Computed values

Compound	Symmetry	Case	Theory	Result
MnCH3PO3·H2O	Pmn21	(010) surface	r²SCAN+U+rVV10	valence band maximum below the vacuum level 5.05 eV
Pt2FeAl	I4/mmm	-	DFT (r2SCAN)	magnetic moment per atom 0.00 μ_B/atom
Nb₁₀Ra₅O₁₉	I4/mmm, No. 139	-	DFT (r2SCAN)	E_f -2.75 eV/atom
CaScGaO4	Pnma	-	DFT (r2SCAN)	magnetic moment per atom 0.00 μ_B/atom
L12 Pt3Sn	Pm-3m	(221) surface	DFT-PBEsol	E_surf 1.66 J/m2
germanium monosulfide	Ama2, No. 40	-	r²SCAN+rVV10	magnetic moment per atom 0.00 μ_B/atom
cubic double perovskite strontium aluminum niobate	-	-	r²SCAN's bands and phonons, by Fröhlich's formula	larger of the electron and hole Fröhlich coupling constants, using r2SCAN phonons 3.4
Ba₂P (10-17) surface	R-3m, No. 166	-	DFT (r2SCAN)	E_surf 0.27 J/m2